First-principles data

Within PBEsol, GeSi3C4 (space group P-4m2) is found to have an atomic volume of 10.7 A^3/atom.
Ba2ScFeO6 (space group Fm-3m) was studied in r2SCAN (remark: not the ground state), where its lowest Γ-point phonon frequency excluding acoustic modes (imaginary reported as negative) equals 133.8 cm^-1.
KAgTe (space group P63/mmc) was studied in WC, where its lowest Γ-point phonon frequency excluding acoustic modes (imaginary reported as negative) equals 36.68 cm^-1.
Within r2SCAN, Zn4Se3Te (space group Cm) is found to have an ε(0) of 9.7.
Within r2SCAN, Ag2TaAsO6 (space group P-1) (lattice fixed to that of Ag2VAsO6) is found to have a calculated direct band gap of 2.094 eV.
Within HSE06, Sc3Os2Au (space group P4/mmm) is found to have an atomic volume of 17.3 A^3/atom.
LaAgCdSb2 (space group P3m1) was studied in PBEsol, where its atomic volume equals 27.5 A^3/atom.
Ga2AlN2P (space group P3m1) was studied in r2SCAN, where its atomic volume equals 13.8 A^3/atom.